Simulation summary

rutile stannic oxide in P42/mnm, point defect Os_Sn, charge +1, spin 3/2, about D2h symmetry, nucleus: Sn with 6 O at 2.05 to 2.13 Å, 3.74 Å from the atom with the most spin, mean of 4 alike | HSE06 (remark: the isotropic part lacks core polarization) | smallest-magnitude principal value of the ¹¹⁹Sn hyperfine tensor: -19.1 MHz | principal ¹¹⁹Sn hyperfine coupling constant of intermediate magnitude: -19.1 MHz | A(¹¹⁹Sn) principal value (largest in magnitude): -23.7 MHz